At the DFT (LDA) level, HfOI2 in R3m (at 1 GPa) shows a volume of 22 Å3/atom.
According to DFT-PBEsol, Ca4ZnPb2 in R-3m has a volume of 30 Å3/atom.
According to DFT-r2SCAN, Cr2Mn in C2/m (-1.5% biaxial strain in the (010) plane) has a volume of 11 Å3/atom.
At the rev-vdW-DF2 level, ZrV2Se4Te2 in P3m1 shows a volume of 23 Å3/atom.